Q: What does HSE give for Hf-site Y paired with Hf-site Ti in monoclinic hafnia (remark: the host may rearrange around Ti_Hf–Y_Hf(+1))?
A: The total magnetic moment in charge state +1 is 2 μB.

Task: estimate the HSE result for Zr-site Y paired with Zr-site Ti in monoclinic zirconium dioxide [P2_1/c].
Answer: total magnetic moment in charge state 0 1 μB, total magnetic moment in charge state -1 0 μB and total magnetic moment in charge state -2 1 μB

Task: estimate the HSE result for C-site S paired with C-site O in 4H-silicon carbide.
Answer: total magnetic moment in charge state +2 0 μB, total magnetic moment in charge state +1 1 μB and total magnetic moment in charge state 0 0 μB

Q: What does HSE give for Al-site Ga paired with Al-site C in α-aluminum oxide [R-3c] (remark: C_Al–Ga_Al(-5) can rearrange into a lower defect; C_Al–Ga_Al(-5) has rearranged away from the named sites; the host may rearrange around C_Al–Ga_Al(-5); some electrons of C_Al–Ga_Al(-5) may be the host's own; C_Al–Ga_Al(-5) may not be converged)?
A: The total magnetic moment in charge state -5 is 0 μB.

Task: estimate the HSE result for Ga-site Fe paired with N-site As in GaN (gallium nitride).
Answer: total magnetic moment in charge state +2 3 μB, total magnetic moment in charge state +1 4 μB, total magnetic moment in charge state 0 5 μB and total magnetic moment in charge state -1 4 μB

Task: estimate the HSE result for substitutional Sb paired with substitutional Bi in Si (silicon).
Answer: total magnetic moment in charge state +2 0 μB, total magnetic moment in charge state +1 1 μB and total magnetic moment in charge state 0 0 μB